First-principles data

crystal; system; theory; remark; quadrupole coupling C_Q of ¹⁷O [MHz]
amorphous InGaZnO_x (In/Ga/Zn molar ratio 2/3/1); "O atom (bonded to 2 In, 1 Ga and 1 Zn; to 1 In, 1 Ga and 1 Zn without the defect; 3.74 Å from the defect) at interstitial H (charge -1; as a hydroxyl; nearest metals Zn at 2.4 Å, In at 2.5 Å, In at 2.5 Å, Ga at 2.7 Å and Ga at 2.7 Å)"; HSE06 on r2SCAN geometries; "such values missed their lab check; a learned potential made the glass; metals trap two of the electrons, and in HSE06 such forms are almost never as stable as charge +1"; -4.49